PBEsol gives Si: silicon with 2 Cu and 1 Si added, structure 9d7587 an energy referenced to the starting point of 0.75 eV.